BeCsBr$_3$ in R3m by G₀W₀@r2SCAN -> smallest direct quasiparticle gap from G0W0 on top of r2SCAN 7.57 eV, difference between the direct and fundamental band gaps (G0W0 from r2SCAN) 0.42 eV
Nb$_3$AlO$_6$ in P6$_3$22 by DFT-HSE06 -> formation energy per atom -2.58 eV atom⁻¹
famatinite-type In$_{0.25}$Ga$_{0.75}$N by DFT-r2SCAN -> magnetization M 0.00 Bohr magnetons per atom
ThGd$_2$CaAs$_4$ in R$\bar{3}$m, temperature: 300 by Boltzmann equation in r2SCAN+rVV10 -> average relative linewidth ⟨Γ/ω⟩ at 300 K from the r2SCAN phonon Boltzmann equation 0.58 %, relative coherence contribution to the lattice thermal conductivity at 300 K (BTE, r2SCAN) 1.41 %